compound; space group; system; theory; remark; result
individual Cu ad-atom on Cu(111) whose topmost layer has one in four atoms replaced by Pd; -; -; transition-state theory on RPBE with r²SCAN+rVV10's prefactor; "not checked against measurements; the added element's arrangement is assumed"; "adatom hop rate per path along the easy diffusion direction at 25 °C 2.7e+10 s⁻¹; adatom hop rate per path along the easy diffusion direction at 100 °C 6.3e+10 s⁻¹"
amorphous InGaZnO4 (cooled at 3 K/ps); -; "In atom (bonded to 6 O; 2.83 Å from the defect) at interstitial H (charge -1; as H on metal; nearest metals Zn at 1.6 Å, Zn at 1.9 Å, In at 2.5 Å, Zn at 2.7 Å and In at 2.8 Å)"; LAK on r²SCAN geometries; "such values missed their lab check, which had only other elements; a learned potential made the glass; usually not the lowest form at this charge; includes a lasting rearrangement of the glass"; ¹¹⁵In NQCC (C_Q) 256 MHz
adsorbate-free W(110) surface; -; ordered monolayer of the phosphonic acid C12H24F3O3P (R-PO(OH)2 → RPO3H* + ½ H2, R = 12,12,12-trifluorododecyl), 4.72 molecules per nm², 1 per cell; BEEF-vdW on rev-vdW-DF2 geometries; not checked against measurements; "energy of reaction per attached molecule starting from the unfunctionalised substrate and the gas (negative if downhill) -3.08 eV; bare-surface work function Φ_0 5.07 eV"
polar o-ZrO₂ with 6.25% of the cations replaced by Y and 1.56% of the O sites left vacant as compensation; -; (111) film at -3% biaxial strain, one quasi-random Zr30Y2O63 cell, uniform polarization reversal through the tetragonal structure; HSE06 on r²SCAN+rVV10 geometries; -; theoretical VBM–CBM gap (at the transition state) 5.13 eV
adsorbate-free amorphous HfO₂; -; tetrakis(ethylmethylamido)hafnium adsorbed, 1.19 nm² cell, gas at 10 Pa; transition-state theory on ωB97M-V//r²SCAN+rVV10; "not checked against measurements; crowded by its periodic images; one patch of a glass that a learned potential made; the adsorbed molecule has a nearly broken bond"; log₁₀ of the equilibrium fractional surface coverage of the undissociated molecule at 250 °C, reactions excluded 0.0
ruthenium aluminide; Pm3̄m, no. 221; self-supporting film (orientation (111), thickness 3.01 nm), 35 atomic layers, both faces Al-terminated; PBEsol on rescaled r²SCAN geometries; not checked against measurements; "energy per atom relative to the bulk crystal at 0 K (excess atoms referenced to Al metal) 0.114 eV/atom; surface energy per nominal area at 0 K (excess atoms referenced to Al metal) 2.09 J m-2"
silicon; -; point defect Geᵢ, net spin 1 μB at charge +1 and 0 μB at charge 0, in a metastable form at charge 0; DD-r²SCAN; "one charge is never the lowest (negative U); from an extrapolated curve; such values missed their lab check"; Franck–Condon shift d_FC in charge state 0, from the geometry of charge state +1 0.22 eV
reaction Ti(N(CH3)2)2(NH2)(Cp)* → Ti(N(CH3)2)(NH2)(Cp)* + N(CH3)2* on N/Ti-terminated TiN(100); -; -; optB88-vdW//rev-vdW-DF2; this method puts whole depositions too far uphill; reaction energy with each species adsorbed separately -0.55 eV
surface reaction Rh(hfac)(CO)(ads) → Rh(CO)(ads) + hfac(ads) on Rh(211); -; hfac: hexafluoroacetylacetonate; r²SCAN+rVV10//rev-vdW-DF2; "the same calculation in rev-vdW-DF2 missed its lab check; the slab's lower magnetic state isn't used"; transition-state energy relative to the adsorbed reactant 0.79 eV
H/Si₀.₅Ge₀.₅(100)-(2×1) at a coverage of one H on each dimer atom; -; "etch step (*Ge)SiH3 → *GeH + SiH2(g) (SiH2 leaving; once the site has reacted with 2 H2), at the Si that starts bonded to H at 1.48, H at 1.48, H at 1.49 and Ge at 2.39 Å, whose 1.48 Å bond breaks, whose 2.39 Å bond breaks, 1.22 nm² cell"; HSE06-D3(BJ)//r²SCAN+rVV10 with a ωB97M-V cluster correction; "r2SCAN+rVV10 missed its lab check on barriers; a lower path may exist; may include the relief of strain in an etched pit; no saddle was found; one random arrangement of the alloy"; forward barrier height ΔE‡ 2.74 eV
gaseous InMe2(iPr); -; -; PBE0-D3(BJ); -; "shortest In-C bond in the coordination sphere of the central atom 2.167 angstrom; longest center-to-ligand In-C distance 2.191 angstrom; intrinsic atomic orbital (IAO) charge of the central In atom 0.97 e; QTAIM atomic charge q(In) at the central atom 1.22 e"
gaseous CH3C(CH2)NC(CH3)NC(CH3)CH3; -; 10 Pa in 100 Pa of N2; unimolecular rate theory on PBE0-D3(BJ); "the same calculation in ωB97M-V missed its lab check on main-group rates; faster routes may be missing"; "lg(k_upper / s⁻¹) at 100 °C, one-step unimolecular decomposition, sum over channels -25.2; lg(k_upper / s⁻¹) at 200 °C, one-step unimolecular decomposition, sum over channels -15.6; lg(k_upper / s⁻¹) at 300 °C, one-step unimolecular decomposition, sum over channels -9.3; lg(k_upper / s⁻¹) at 400 °C, one-step unimolecular decomposition, sum over channels -4.9; temperature for an upper-limit total one-step unimolecular decomposition rate of 0.01 s⁻¹ 490 °C"
amorphous Ga-Zn oxide (Ga:Zn = 1:5); -; "O atom (bonded to 2 Ga and 1 Zn; 2.81 Å from the defect) at an O vacancy holding two H (charge 0; as two H on metals; the missing O was bonded to 4 Zn; nearest metals Zn at 1.7 Å, Zn at 1.8 Å, Zn at 2.8 Å, Zn at 2.9 Å and Zn at 3.7 Å)"; DFT (r2SCAN); "such values missed their lab check; a learned potential made the glass; the sign means little, as η is near 1"; "electric quadrupole coupling constant C_Q of the O-17 nucleus -4.75 MHz; EFG tensor asymmetry 0.97"
Mo(110) (clean surface); -; "reaction EtSH → SEt* + H* (by S-H scission; EtSH = ethanethiol), 1.12 nm² cell, gas at 10 Pa"; transition-state theory on optB88-vdW//r²SCAN+rVV10; "r2SCAN+rVV10 missed its lab check on sticking probabilities; with estimated vibrations"; base-10 logarithm of the unimolecular rate constant from the adsorbed state in s⁻¹ at 250 °C 11.3
a-TiO₂ with a surface OH coverage of 4.1 per nm²; -; "reaction O-H* + MoO2Cl2 → O-MoO2Cl* + HCl at a full inhibitor layer of butanethiol (bound by BuSH + OH* → C4H9S* + H2O; 2.7 per nm²), less one molecule per cell,, 1.46 nm² cell"; ωB97M-V//r²SCAN+rVV10; "not checked against measurements; one patch of a glass that a learned potential made"; "transition-state energy relative to the separated reactants -0.22 eV; energy barrier with respect to the adsorbed state 1.30 eV; ΔE_TS = E_TS(with inhibitor) − E_TS(without inhibitor), best site on each surface 0.56 eV; reaction energy from the separated reactants to the adsorbed products -0.63 eV; net reaction energy with reactants and products at infinite separation -0.39 eV"
perovskite-phase SrHfO₃ with 2 scandium substituted for hafnium and 1 oxygen vacancy for every 8 formula units; -; lowest arrangement found, stress-free, space group Pm, pseudocubic axes a ≤ b ≤ c, single domain at 0 K and fixed strain; DFT (PBEsol); the same calculation in r2SCAN+rVV10 missed its lab check; "smallest principal component of the static permittivity tensor 23.6; intermediate principal static dielectric constant 28.7; largest principal zero-frequency dielectric constant 29.1"
gas-phase dissociation GeF4(PMe3)⁺ (in loosely held pieces) → GeF4⁺ + PMe3; -; -; ωB97M-V//ωB97X-D3(BJ); not checked against measurements; D(0 K) 7.06 eV
a-InGaZnO (In:Ga:Zn = 1:1:4); -; "O atom (bonded to 1 In, 1 Ga and 1 Zn; 3.31 Å from the defect) at an O vacancy (charge +2; the missing O was bonded to 1 In and 3 Zn; nearest metals In at 2.0 Å, Zn at 2.4 Å, Zn at 2.4 Å, Zn at 2.5 Å and Zn at 3.1 Å)"; DFT (r2SCAN); "not checked against measurements; a learned potential made the glass; without the cell's charged background, about 0.2 eV higher per unit of positive charge; with the core hole its sign may differ"; "initial-state O 1s binding energy relative to the average for oxygen in the defect-free film -0.42 eV; O 1s BE shift (initial state only, same atom, defective minus pristine) 0.03 eV"
S⁻ formation from gas-phase NiS by electron attachment with loss of atomic Ni; -; -; PBE0-D3(BJ)//ωB97X-D3(BJ); not checked against measurements; thermodynamic threshold (T = 0 K) 1.28 eV
a-InGaZnO (In:Ga:Zn = 3:1:1); -; "O atom (bonded to 1 Ga and 2 Zn; 3.11 Å from the defect) at an O vacancy (charge 0; the missing O was bonded to 2 In and 1 Zn; nearest metals In at 1.3 Å, In at 2.2 Å, Zn at 2.8 Å, Ga at 3.2 Å and In at 3.5 Å)"; HSE06 on r²SCAN geometries; "such values missed their lab check; a learned potential made the glass; includes a lasting rearrangement of the glass"; electric quadrupole coupling constant C_Q of the O-17 nucleus 4.45 MHz
dried amorphous SiO2, with strained, exposed Si and 1.4 free OH per nm²; -; "surface Si atom (bonded to 4 O, and to O of the adsorbate; 1.0 Å below the adsorbate-free surface's top heavy atom) beside intact adsorbed H2O2, coverage 0.69 per nm²"; r²SCAN on r²SCAN+rVV10 geometries; "one small patch, and a learned potential made the glass; the surface is metastable, as it has a lower form"; "Bader charge on Si in the ground state 3.22 e; Bader charge of Si with the core hole (hole charge included) 3.36 e"
lone tungsten (W) atom on free-standing pristine monolayer h-BN, lattice stretched 6% in both in-plane directions; -; at the transition state for passing through; r²SCAN+rVV10; -; "distance from the sheet's mid-plane 0.24 angstrom; net atomic charge of W from Bader analysis 1.17 e; site-projected moment of W (Hirshfeld scheme) 0.10 μ_B; total magnetic moment 0 μ_B; nearest-neighbor W–N distance 1.95 angstrom; nearest-neighbor W–B distance 2.00 angstrom"
interstitial O near the a-HfO₂/a-InGaZn₄O₇ interface; -; 3.1 Å into the amorphous InGaZn4O7 from interface 1, bonded to 1 Ga + 1 In + 2 Zn at charge 0, bonded to 1 Ga + 1 In + 2 Zn at charge -2, Fermi level at the VBM of amorphous InGaZn4O7, against O2 molecules; hybrid DFT (HSE06); "one site in one model; includes a wider rearrangement of the stack; not checked against measurements"; "E^f (q = 0) 0.48 eV; E^f (q = -1) 2.68 eV; E^f (q = -2) 4.32 eV"
magnesium-doped wurtzite ZnO (50% of cation sites); -; stress-free, one quasi-random Zn24Mg24O48 cell; DFT (LDA); not checked against measurements; "static k value perpendicular to the c-axis at fixed strain 6.93; ε_zz (static, z ∥ c) at constant strain 7.97"